Computed values

r2SCAN predicts that Tb5Tl3 (space group I4/mcm) has an elastic tensor component C$_{11}$ of 123 GPa, an elastic tensor component C$_{12}$ of 35.8 GPa, an elastic tensor component C$_{13}$ of 36.6 GPa, an elastic tensor component C$_{33}$ of 62.1 GPa, an elastic tensor component C$_{44}$ of 0.4 GPa and an elastic tensor component C$_{66}$ of 43.2 GPa.
r2SCAN+U predicts that CeSc(BO$_{3}$)$_{2}$ (space group R$\bar{3}$, no. 148) has a spin splitting between the valence band edges of 2.42 eV and an opposite-spin conduction band edge above the CBM of 0.69 eV.
r2SCAN+rVV10 gives KTlZrTe3 (space group P21/m) a b-axis electron effective mass of 0.31 mₑ, a conduction-band effective mass along a of 2.3 mₑ and a conduction-band effective mass normal to the (001) plane of 11 mₑ.
r2SCAN+U shifted to the HSE06 gap predicts that Sr$_{2}$TmWO$_{6}$ (space group C2/m, no. 12) has a long-wavelength refractive index of 2.11, an ε$_{inf}$ of 4.45, a refractive index at 589 nm of 2.19, a long-wavelength Δn of 0.031, a double refraction for 589 nm light of 0.058 and a direct absorption onset at α = 1 μm⁻¹ of 2.80 eV.
r2SCAN gives Sc$_{2}$MnSi$_{3}$ (space group P6$_{3}$/mmc, no. 194) a cell volume per atom of 15 Å³ per atom.
r2SCAN predicts that Ca$_{2}$Pt$_{7}$ZnP$_{3}$ (space group I$\bar{4}$m2, no. 119) has an unscreened plasma frequency of 2.41 eV, a √⟨v_F²⟩ of 3.57 ×10⁵ m/s, a figure of merit ρ$_{0λ}$ of 33.3 ×10⁻¹⁶ Ω m², a smallest principal plasma frequency of 1.23 eV, a plasma frequency along the direction where it is highest of 2.82 eV and an electrical resistivity times electron mean free path (ρ·λ) for transport along the best axis of 24.8 ×10⁻¹⁶ Ω m².
r2SCAN+U shifted to the HSE06 gap gives pyrochlore Dy$_{2}$V$_{2}$O$_{7}$ (remark: 4f levels left out) a long-wavelength refractive index of 2.29, an ε$_{inf}$ of 5.26, a refractive index at 589 nm of 2.43, a direct absorption onset at α = 1 μm⁻¹ of 2.70 eV, a theoretical absorption onset energy minus bandgap of 0.68 eV and a direct absorption onset at α = 10 μm⁻¹ of 2.77 eV.
r2SCAN gives LaGaGe$_{2}$ (space group P$\bar{3}$m1, no. 164) a principal component of the electric field gradient at the lanthanum site of 0.59 ×10²¹ V/m², a La-site field-gradient asymmetry parameter of 0.00, a size of the La NMR quadrupolar coupling C$_{Q}$ of 2.94 MHz, a maximum lanthanum nuclear quadrupole resonance (NQR) frequency of 0.629 MHz, a principal component of the electric field gradient at the gallium site of -1.68 ×10²¹ V/m² and a Ga-site field-gradient asymmetry parameter of 0.00.
r2SCAN gives CeNi$_{5}$ (space group P6/mmm, no. 191) (remark: metallic, and in good metals electrons carry most of the heat) a bulk-to-shear modulus ratio of 2.27, a longitudinal speed of sound of 5.36 km s⁻¹, a transverse speed of sound of 2.82 km s⁻¹, an average sound speed v$_{avg}$ of 3.16 km s⁻¹, a Debye temperature θ$_{D}$ of 396 K and an amorphous limit of the lattice thermal conductivity of 1.1 W/(m K). When it is measured, the Debye temperature is 347 K (calorimetric).
r2SCAN predicts that Pd$_{8}$Sn$_{2}$As (space group P4/mmm, no. 123) has an As 4s orbital occupancy per atom of 1.5, a band center ε_4s − E$_{F}$ of occupied As states of -12.70 eV, an As 4p orbital occupancy per atom of 3.5 and a band center ε_4p − E$_{F}$ of occupied As states of -5.06 eV.
r2SCAN predicts that La4B3C4 (space group P2/m) has a shear modulus of 39.9 GPa, a Young modulus of 105 GPa, a lateral contraction ratio ν of 0.31, a ρ of 5.62 g/cm^3, a K of 91.6 GPa and a universal anisotropy of 3.0.
r2SCAN predicts that ScNi$_{15}$Al$_{4}$ (space group P4/mmm, no. 123) has a Sc 3d partial density of states at the Fermi level per eV per Sc atom of 0.18, a Ni 3d partial density of states at the Fermi level per eV per Ni atom of 0.60 and an Al 3p partial density of states at the Fermi level per eV per Al atom of 0.13.
r2SCAN predicts that Sc4Ni2C5 (space group Pmm2) has a Sc 3d partial density of states at the Fermi level per eV per Sc atom of 0.29, a Ni 3d partial density of states at the Fermi level per eV per Ni atom of 0.19 and a C 2p partial density of states at the Fermi level per eV per C atom of 0.12.
r2SCAN predicts that Mn3TiS6 (space group R3) has a magnetic moment of 1.3 μB per atom.
r2SCAN+rVV10 predicts that La$_{2}$Ga$_{2}$Te (space group R$\bar{3}$m, no. 166) has a theoretical fundamental gap including spin–orbit effects of 0.00 eV.
r2SCAN predicts that La$_{2}$ScAl$_{3}$ (space group R$\bar{3}$m, no. 166) (remark: metallic, and in good metals electrons carry most of the heat) has a bulk-to-shear modulus ratio of 1.33, a longitudinal speed of sound of 5.16 km s⁻¹, a transverse speed of sound of 3.16 km s⁻¹, an average sound speed v$_{avg}$ of 3.49 km s⁻¹, a Debye temperature θ$_{D}$ of 358 K and an amorphous limit of the lattice thermal conductivity of 0.76 W/(m K).
r2SCAN predicts that HfTi$_{3}$C$_{2}$ (space group P$\bar{3}$m1, no. 164) has a wavelength at the reflectance minimum of 560 nm and a reflectance at the dip of 35 %.
r2SCAN with spin–orbit coupling predicts that Na$_{2}$SO$_{3}$ (space group P$\bar{3}$, no. 147) has an electronic band gap at the r2SCAN+SOC level of 5.40 eV.
r2SCAN gives Pd$_{3}$B (space group Imm2, no. 44) a heat of formation of -0.2 eV per atom.
r2SCAN+rVV10 predicts that La3PI3 (space group I4132) has a shear modulus of 21.1 GPa, a Young modulus of 53.7 GPa, a lateral contraction ratio ν of 0.27, a ρ of 5.69 g/cm^3, a K of 38.8 GPa and a universal anisotropy of 1.6.
r2SCAN gives cubic Laves phase Au$_{2}$Pb an average volume of gold atoms by Bader partitioning of 20.7 Å3 and an average volume of lead atoms by Bader partitioning of 23.6 Å3.
r2SCAN+rVV10 gives CuGa$_{3}$As$_{2}$Te$_{2}$ (space group P$\bar{4}$m2, no. 115) a Cu 3d orbital occupancy per atom of 9.8, a Cu 3d-band center vs. VBM (occupied states) of -2.46 eV, a Ga 4s orbital occupancy per atom of 1.1, a Ga 4s-band center vs. VBM (occupied states) of -7.60 eV, a Ga 4p orbital occupancy per atom of 1.9 and an As 4s orbital occupancy per atom of 1.5.
r2SCAN+rVV10 predicts that Rb$_{6}$Au$_{2}$OF (space group R$\bar{3}$m, no. 166) has a N(E$_{F}$) with SOC of 0.41 per eV per atom.
r2SCAN gives NaCu$_{3}$Te$_{2}$ (space group R$\bar{3}$m, no. 166) a rate of change of the band gap with pressure of 65.6 meV/GPa, a theoretical band gap volume deformation potential of -2.93 eV, a theoretical direct-gap volume deformation potential a$_{V}$ of -2.93 eV and a K of 44.6 GPa.